First-principles data

Task: estimate the r2SCAN on r2SCAN+rVV10 geometries result for a free-standing (112) film of 8 cation layers cut from tetragonal (P42/nmc) Hf0.5Zr0.5O2 (indexed on a 3.6 × 3.6 × 5.2 Å cell, Hf and Zr in alternate planes, with 3 HCl taken up on each face per 37 Å² cell) (remark: not checked against measurements; it may have no barrier to the lower form; sensitive to the arrangement of H; only metastable).
Answer: absolute vacuum-level difference between the two surfaces 0.15 eV